Simulation summary

YZr2N3 [I4/mmm], interstitial gallium atom (Ga_i) by r²SCAN (remark: with one N atom pushed out of its site, with the framework broken) -> binding energy of a single interstitial Ga atom -6.59 eV
Sr2Fe2OSe2F2 [I4/mmm], interstitial Ga by r²SCAN (remark: with the framework broken) -> binding energy of a single interstitial Ga atom -2.95 eV
In2Mo3O12 [Pbcn], interstitial Ga by r²SCAN -> binding energy of a single interstitial Ga atom -1.28 eV, excess volume of the cell with one added Ga atom over the pristine cell -6.3 Å3, net cell magnetic moment change ΔM for one added Ga atom 1 Bohr magnetons
Hf4CO [P21/c], interstitial Ga by r²SCAN -> binding energy of a single interstitial Ga atom -2.03 eV, excess volume of the cell with one added Ga atom over the pristine cell 13.8 Å3, net cell magnetic moment change ΔM for one added Ga atom 0.00 Bohr magnetons